DFT results

PBE+D3(BJ) gives a freestanding sheet of TiSeTe in P3m1 (number of layers: 2) a mean distance to the nearest neighbour of 2.610 Å, a height between the outermost atoms of 9.577 Å and a mean spacing of the layers of 6.264 Å.